Task: estimate the rSCAN result for CaY2SnC (P4/mmm).
Answer: ΔH_f -0.71 eV per atom

Task: estimate the DFT-PBEsol result for ordered CdS0.5Se0.5 (#122).
Answer: ΔH_f -0.60 eV per atom

Task: estimate the DFT (LDA) result for PtAu2Cu (Cmmm).
Answer: ΔH_f -0.02 eV per atom

Q: What does DFT (r2SCAN) give for SnPdNi2 (#123)?
A: The ΔH_f is -0.21 eV per atom.

Task: estimate the DFT (r2SCAN) result for Ta2RuNiSn2 (I-42d).
Answer: ΔH_f -0.28 eV per atom

Q: What does DFT (r2SCAN) give for BeMg3O4 (#8)?
A: The ΔH_f is -2.84 eV per atom.

Task: estimate the hybrid DFT (HSE06) result for Cu2TiPt (#65).
Answer: ΔH_f -0.23 eV per atom

Task: estimate the HSE06+D3(BJ) result for Td-tungsten diselenide (remark: doubtful: it includes the strain energy of another functional's geometry).
Answer: ΔH_f -0.49 eV per atom
In the lab, WSe2 (P63/mmc) shows a formation enthalpy of -185.5 kJ/mol (powder, 298.15 K, fluorine combustion calorimetry).

Q: What does hybrid DFT (HSE06) give for Zr3PdAu5Al3 (Imm2)?
A: The ΔH_f is -0.66 eV per atom.

Task: estimate the DFT-PBEsol result for SnNiBaSb (#63).
Answer: ΔH_f -0.62 eV per atom

Task: estimate the DFT-PBEsol result for Be4IrGa (F-43m).
Answer: ΔH_f -0.42 eV per atom

Task: estimate the PET-OMat-S (machine-learned potential) result for PbCdSeTe (#156).
Answer: ΔH_f -0.41 eV per atom

Task: estimate the RPA@r2SCAN result for IrNaS2 (#160).
Answer: ΔH_f -0.87 eV per atom

Q: What does r2SCAN+D3(BJ) give for TiIrRuCu (Pmmm)?
A: The ΔH_f is -0.40 eV per atom.

Task: estimate the DFT-PBEsol result for AuAgRuV (#47).
Answer: ΔH_f 0.19 eV per atom

Task: estimate the DFT (LDA) result for MgSbS2I (#12).
Answer: ΔH_f -0.95 eV per atom